Computed values

Task: estimate the r2SCAN+rVV10 result for a surface Cu atom (bonded to 9 Cu, and to S of the adsorbate; 0.1 Å above the adsorbate-free surface's top heavy atom; one of 3 alike) beside reacted COS (split into CO (on Cu) and S (on Cu)) on clean (111) surface of copper (coverage 1.14 per nm²) (remark: other products may be lower).
Answer: length of the shortest copper–copper bond 2.48 Å, upper end of the Cu–Cu bond-length range 2.64 Å and r(Cu_surf–S_ads) 2.21 Å